Calculated properties

1. zincblende AlAs, Be-O pair (Be(Al)–O(As)), charge 0, C3v symmetry: RPBE at r²SCAN's lattice mean bond length d_O–Al from the defect O to its 3 nearest Al atoms (64-atom host supercell, 1×1×1 k-mesh) 1.937 angstrom, mean bond length d_Be–As from the defect Be to its 3 nearest As atoms (64-atom host supercell, 1×1×1 k-mesh) 2.206 angstrom
2. B on Si's site near the interface of SiO2 on Si(001) (model 2), 2.8 Å into the Si from interface 1: HSE06 hybrid DFT (remark: one site in one model; shallow levels aren't counted; includes a wider rearrangement of the stack) thermodynamically stable charge state across the entire band gap of Si -1 e
3. an O vacancy near the interface of HfO2/SiO2 on Si(001), 2.3 Å into the amorphous SiO2 from interface 3, the second interface of SiO2 with HfO2, at a site bonded to 2 Si: HSE06 hybrid DFT (remark: one site in one model; this method missed its lab check) a_iso (29Si, atom with the most spin, q = +1) -1101.8 MHz
4. a 4-atom Ta cluster on Si(111), with one CH3 on each top Si atom, lowest form found, unreacted with the surface: DFT (PBEsol) (remark: the same calculation in r2SCAN+rVV10 missed its lab check; may include a change of the surface itself; includes a change of depth between the clusters; rests on an intact structure that is metastable against reacting with the surface) adatom detachment energy (one atom, final state an isolated adatom) 5.76 eV
5. gaseous SnMe3(dmp), name: (3-dimethylaminopropyl)trimethyltin: binary-encounter-Bethe (BEB) theory on G0W0 levels//ωB97X-D3(BJ) (remark: not checked against measurements) electron-impact TICS at 10 eV 0.401 Å², electron-impact TICS at 12 eV 1.69 Å², electron-impact TICS at 15 eV 5.06 Å², electron-impact TICS at 20 eV 12.5 Å², electron-impact TICS at 30 eV 22.8 Å², electron-impact TICS at 50 eV 30.6 Å²
6. amorphous indium-zinc oxide (2:1 In:Zn), Zn atom (bonded to 5 O; to 4 O without the defect; 2.88 Å from the defect) at interstitial H (charge -1; as a hydroxyl; nearest metals Zn at 2.4 Å, Zn at 2.7 Å, Zn at 2.7 Å, In at 2.8 Å and In at 2.9 Å): r2SCAN meta-GGA (remark: such values missed their lab check; a learned potential made the glass; it may ionize in a larger cell; metals trap two of the electrons, and in HSE06 such forms are almost never as stable as charge +1; includes a lasting rearrangement of the glass) zinc-67 quadrupolar coupling C_Q 17.2 MHz, quadrupolar asymmetry parameter ηQ 0.34
7. wurtzite OZn, N-S pair (N(O)–S(O)), charge 0, spin 1/2, about Cs symmetry, nucleus: O with 4 Zn at 1.96 to 1.98 Å, 6.26 Å from the atom with the most spin, mean of 2 alike: r²SCAN on HSE06 geometries (remark: in a test radical the isotropic part was over 25% off the all-electron value) ¹⁷O hyperfine coupling (Axx + Ayy + Azz)/3 -2.53 MHz, axial component of the ¹⁷O hyperfine tensor, (A∥ − A_iso)/2 -1.61 MHz
8. HiPr-amd adsorbed on Al-terminated Ni2Al3(10-11), HiPr-amd: N,N'-diisopropylacetamidine: rev-vdW-DF2 nearest surface Al distance from adsorbate C 2.12 angstrom, nearest surface Al distance from adsorbate N 1.97 angstrom, d_max(C-C) within the adsorbate 1.53 angstrom, maximum C-N bond length within the adsorbate 1.56 angstrom
9. added oxygen atom in amorphous W₆₄B₂₀N₁₆, in one cell, at the highest saddle of the easiest endless path, with nearby atoms W 1.97, W 2.02, W 2.05, W 2.36 Å away, without zero-point energy: RPBE on rescaled r²SCAN geometries (remark: not checked against measurements; for H in metallic glasses such barriers are mostly above the measured ones; a learned potential made the glass) per-atom activation energy of the permeation coefficient with spin-triplet O₂ gas as the reference 0.21 eV, diffusion activation energy 2.05 eV
10. α-quartz SiO₂(0001) with 9.7 geminal silanols per nm² plus 2.8 HCl per nm², one impact of a neutral 25 eV Ar atom, incident along the normal, on a line that passes 1.88 Å from Cl 2.1 Å above the top and 0.48 Å from H 0.6 Å above the top, slab at 0 K: r²SCAN molecular dynamics (remark: not checked against measurements; one trajectory, not a mean) post-relaxation number of broken bonds between the remaining slab atoms 0.00, count of newly formed bonds among the remaining slab atoms after relaxation 0.00
11. tetragonal SrTiO3 (space group I4/mcm), Os on Ti's site, charge +1, spin 3/2, about C1 symmetry, nucleus: Os with 6 O at 1.93 to 1.96 Å, part of the defect and with the most spin: DD-PBE0 on HSE06 geometries (remark: transition-metal guests' couplings missed their lab check; some of the distortion may be the host's own; the orbital term is left out, and may be large; the isotropic part lacks core polarization) ¹⁸⁹Os anisotropic hyperfine parameter b (A∥ = a + 2b) 0.16 MHz
12. V_O in a-Ga₂O₃, Fermi level at the conduction band minimum, against ½O2: HISS (remark: a learned potential made the glass; not checked against measurements) standard deviation over samples of the lowest formation energy plus long-range migration barrier, charge +2 0.34 eV
13. reactant complex of the gas-phase ligand exchange Ru(acac)2(CO)2 + Al(CH3)3 → Ru(acac)(CH3)(CO)2 + Al(acac)(CH3)2, singlet; acac: acetylacetonate: ωB97X-D3(BJ) ΔS with respect to the free reactants at 298 K and 1 bar -205.7 J/(mol K), net charge of the first reactant fragment from Hirshfeld population analysis 0.37 e
14. aqueous-phase reaction Si(OH)₃-Si(SiH₃)(GeH₃)₂ + HF₂⁻ (Si–Si cleavage, SiGe cluster model), 3 further explicit waters, etchant at 1 mol/L, associative path: PBE0-D3(BJ)/SMD//B3LYP-D4 (remark: this method missed its lab check; the change with temperature is unreliable) common logarithm of the transition-state theory (TST) rate per bond per second in 1 molar etchant at 80 °C 2.8
15. Zn2SnO4 (P4122) with Ta on 12.5% of the Sn sites (1.5×10²¹ cm⁻³), periodic array of neutral dopants, at the undoped r2SCAN lattice, no spin-orbit coupling: r2SCAN meta-GGA (remark: not checked against measurements) free-electron density normalized to the dopant density (n/N_dop) 1
16. hydroxyl-covered monoclinic HfO₂(1̄11) with OH densities of 2.3 nm⁻² (terminal) and 2.3 nm⁻² (bridging), F atom (bonded to Hf of the surface) of reacted SF4 (split into F3S (on O) and F (on Hf)), coverage 0.76 per nm²: r²SCAN+rVV10 (remark: other products may be lower) F–Hf(surf) bond length 1.97 angstrom, vertical offset Δz from the highest non-H atom of the pre-adsorption surface 0.4 angstrom